tetradymite-type Sb2Te2Se in R-3m | vdW-DF-cx | formation energy -0.18 eV/atom